Formula & System & Functional & Remark & Transition level below conduction band (+2/0) [eV] & Transition level below conduction band (+2/0, with both charges kept at one site) [eV] \\
\hline
O-vacancy defect in amorphous InGaZnO4 & first shell of O site = 1 In + 1 Ga + 1 Zn, mean, n = 8 sites & HSE06 & a learned potential made the glass; not checked against measurements; the RPA puts such levels lower in energy; some of its traps are shallow in r2SCAN, and may ionise in a larger cell & -0.13 & -0.05 \\